Calculated properties

r2SCAN predicts that Sr2GaOsO6 (No. 123) has a magnetic moment of 0.26 μB/atom.
r2SCAN+U gives RbFeOF2 (No. 8) a magnetic moment of 0.00 μB/atom.
r2SCAN+rVV10 predicts that Ag4(AsO4)Cl (No. 4) has a magnetic moment of 0.00 μB/atom.
r2SCAN predicts that Na2Al2As2O (No. 187) has a magnetic moment of 0.00 μB/atom.
r2SCAN predicts that PaRh6As4 (No. 187) has a magnetic moment of 0.00 μB/atom.
r2SCAN predicts that KNa2NbO4 (Pc) has a magnetic moment of 0.00 μB/atom.
r2SCAN gives YPt5Sb (R-3m) a magnetic moment of 0.00 μB/atom.
PBE gives Lu5Y2Ir2S2 (Imm2) a magnetic moment of 0.00 μB/atom.
HSE06 gives Mg2VO3 (No. 164) a magnetic moment of 0.00 μB/atom.
r2SCAN gives LiFeF4 (No. 2) a magnetic moment of 0.28 μB/atom.
PBEsol gives BaAgP (No. 194) a magnetic moment of 0.00 μB/atom.
r2SCAN+D4 predicts that NH4HPI3 (P-1) has a magnetic moment of 0.00 μB/atom.
r2SCAN gives Ta4BP (No. 97) a magnetic moment of 0.00 μB/atom.
r2SCAN gives Li3SbS4 (No. 31) a magnetic moment of 0.00 μB/atom.
PBE gives Y6RhTe2 (No. 189) a magnetic moment of 0.00 μB/atom.
r2SCAN+U predicts that Mn2Fe5O12 (R3) has a magnetic moment of 0.00 μB/atom.
PBE predicts that YRuIrB2 (No. 22) has a magnetic moment of 0.00 μB/atom.
r2SCAN+rVV10 predicts that Rb2SnI6 (Fm-3m) has a magnetic moment of 0.00 μB/atom.
PBEsol gives K2PdTe2 (Immm) a magnetic moment of 0.00 μB/atom.
PBE gives ZrPdAuZn (No. 216) a magnetic moment of 0.00 μB/atom.
r2SCAN gives Zr2Ir3Sn (No. 166) a magnetic moment of 0.00 μB/atom.
r2SCAN gives MnIrTe (No. 216) a magnetic moment of 1.34 μB/atom.
r2SCAN predicts that TiNbVAl (No. 216) has a magnetic moment of 0.25 μB/atom.
r2SCAN gives SrAlF5 (P21/m) a magnetic moment of 0.00 μB/atom.